Calculated properties

With PBE, we obtain for a (010) slab of ordered Mg₀.₂₅Cd₀.₇₅O (Cm) (thickness t = 7.1 Å) a mean distance to the nearest neighbour of 2.051 Å, a distance between the film's outermost nuclei of 5.735 Å and a shortest distance between two atoms of 1.906 Å.

With PBEsol, we obtain for TiTaC (P3m1) a formation energy of -0.65 eV per atom.

Calculations on a (0001) film of Zr3Al (about 10 Å thick, with Hf for the outermost Zr) with PBEsol yield a density of states within about 0.2 eV of the Fermi level of 1.449 states/eV per atom.

In experiments on HgTe (F-43m), the electron affinity is 5.5 eV. With PBEsol, we obtain for the (10-10) surface of wurtzite HgTe (P63mc) (12.0 Å film) an electron affinity of 4.46 eV.

With PBEsol, we obtain for a (100) slab of AuIn₄ (C2/m) (thickness t = 6.1 Å) a density of states within about 0.2 eV of the Fermi level of 0.477 states/eV per atom.

With r²SCAN, we obtain for the point defect As_Si (site 1 of 4) in ordered W₀.₇₅Mo₀.₂₅Si₂ (P2/m) (dopant: As, 6.25%) a density of states within about 0.4 eV of the Fermi level of 0.159 states/eV per atom.

Calculations on the neutral point defect Cᵢ in w-InN (In-rich limit, 36-atom supercell) with PBEsol yield a formation energy of 4.21 eV.

With PBEsol, we obtain for the neutral point defect Vac_O (next to 2 Al and 1 Si) in Ga₂Al₂SiO₈ (C2/m) (26-atom supercell, elemental reference states) a formation energy of 6.66 eV.

With MACE-MPA-0 (machine-learned potential), we obtain for the (11-20) surface of KBiS2 (R-3m) (4.2 Å film) a surface energy of 0.21 J/m².

Calculations on Hf₃Zr₃C₅N (P31m) with PET-MAD-S 1.6 (machine-learned potential) yield a shear modulus (Hill average) of 132.3 GPa, a Young's modulus (Hill average) of 328.1 GPa, a highest zone-centre vibration of the computed cell of 680.4 cm⁻¹, an energy of mixing from HfZrN2 and HfZrC2 in the P-6m2 structure of -1.118 meV/atom, a Poisson's ratio (Hill average) of 0.240 and a longitudinal speed of sound in a polycrystal of 6.321 km/s.

Calculations on a (010) slab of ZrPtSi₂ (Pmc2₁) (thickness t = 20.8 Å) with PBEsol yield a surface energy of 2.53 J/m².

With PET-OMat-S (machine-learned potential), we obtain for Li₂Ga₂AlSn (Cm) an elastic Debye temperature of 254.3 K.